Computed values

HSE06 ΔSCF on r²SCAN+rVV10 geometries run on gaseous methyl isocyanide (CNMe), C atom (bonded to N), isolated-molecule calculation finished: carbon 1s ionisation energy referred to the vacuum level and calibrated against one measured line = 292.47 eV, C 1s binding energy shift relative to C bonded to 4 H in gas-phase CH₄ = 1.63 eV